Calculated properties

When a surface Hf atom (bonded to 6 O, and to N of the adsorbate; 0.9 Å below the adsorbate-free surface's top heavy atom; one of 3 alike) beside the adsorbed product of the step Hf(NMe2)4 → Hf(NMe2)3* + NMe2* on bare monoclinic HfO2(-111) (coverage 0.76 per nm²) is calculated with r2SCAN ΔSCF on r2SCAN+rVV10 geometries (remark: its lab check passed, but had no case like this; its calibration, in a metal, may not carry over; the product may have lower forms; less sure for a transition metal in a compound), the Hf 4f7/2 binding energy (referenced to the vacuum level of the adsorbate-free surface, calibrated to one measured line) is 21.53 eV.